{"compound": "cubic Os2TaGa", "space_group": "Fm-3m", "method": "r²SCAN+rVV10", "ΔEf [eV atom⁻¹]": -0.39}
{"compound": "monoclinic Be2Al2S5", "space_group": "C2", "method": "r²SCAN", "ΔEf [eV atom⁻¹]": -1.21}
{"compound": "orthorhombic zinc metagermanate", "space_group": "Pmma", "method": "r²SCAN", "ΔEf [eV atom⁻¹]": -1.69}
{"compound": "monoclinic ordered CoGe0.5Si0.5", "space_group": "P21", "method": "r²SCAN", "ΔEf [eV atom⁻¹]": -0.22}
{"compound": "hexagonal antimony tribromide", "space_group": "P63/mmc", "method": "HSE06+D3", "ΔEf [eV atom⁻¹]": -0.47, "observed": "SbBr3 (phase not stated): formation enthalpy -62 kcal/mol, or -0.672 eV/atom (298 K)"}
{"compound": "monoclinic Te3I4Br4", "space_group": "C2/m", "method": "optB86b-vdW", "ΔEf [eV atom⁻¹]": -0.13}
{"compound": "Na2Nb4O11", "space_group": "Cm", "method": "r²SCAN", "ΔEf [eV atom⁻¹]": -2.78}
{"compound": "Lu2IrPd", "space_group": "P4/mmm", "method": "r²SCAN", "ΔEf [eV atom⁻¹]": -0.99}
{"compound": "tetragonal Li3Sr3H7I2", "space_group": "P4mm", "method": "GGA-PBEsol", "ΔEf [eV atom⁻¹]": -0.70}
{"compound": "LuAuPb", "space_group": "P63mc", "method": "r²SCAN", "ΔEf [eV atom⁻¹]": -0.61}
{"compound": "rhombohedral Na5Li3Nb8O24", "space_group": "R3", "method": "r²SCAN", "ΔEf [eV atom⁻¹]": -2.75}
{"compound": "hexagonal ordered MnSe0.5S0.5", "space_group": "P63/mmc", "method": "r²SCAN", "ΔEf [eV atom⁻¹]": -0.98}
{"compound": "CuSeCN", "space_group": "P63mc", "method": "r²SCAN", "ΔEf [eV atom⁻¹]": 0.26}
{"compound": "rhombohedral Ba2PtGa", "space_group": "R3m", "method": "r²SCAN", "ΔEf [eV atom⁻¹]": -0.71}
{"compound": "Ba4Pd3Si5", "space_group": "R3", "method": "r²SCAN", "ΔEf [eV atom⁻¹]": -0.70}
{"compound": "triclinic K2BaAs4S10", "space_group": "P1", "method": "r²SCAN+rVV10", "ΔEf [eV atom⁻¹]": -0.63}
{"compound": "orthorhombic LaRhZn2Al2", "space_group": "Cmmm", "method": "GGA-PBEsol", "ΔEf [eV atom⁻¹]": -0.55}
{"compound": "CsBi3S5", "space_group": "Pnma", "method": "r²SCAN+rVV10", "ΔEf [eV atom⁻¹]": -0.69}
{"compound": "trigonal Cs3Tl(TeO3)2", "space_group": "P3", "method": "r²SCAN", "ΔEf [eV atom⁻¹]": -1.44}
{"compound": "orthorhombic SrCu2GeSe4", "space_group": "I222", "method": "r²SCAN+rVV10", "ΔEf [eV atom⁻¹]": -0.76}
{"compound": "PbFCl-type zirconium oxysulfide", "method": "r²SCAN", "ΔEf [eV atom⁻¹]": -2.77}
{"compound": "orthorhombic Sr2GeTe", "space_group": "Cmcm", "method": "r²SCAN", "ΔEf [eV atom⁻¹]": -1.33}
{"compound": "hexagonal lithium metaphosphate", "space_group": "P64", "method": "r²SCAN+rVV10", "ΔEf [eV atom⁻¹]": -2.36, "observed": "LiPO3 (monoclinic, P2/c): formation enthalpy -1254.8 kJ/mol, or -2.601 eV/atom (298 K)"}
{"compound": "orthorhombic BaLaIn2", "space_group": "Pmmn", "method": "GGA-PBE", "ΔEf [eV atom⁻¹]": -0.42}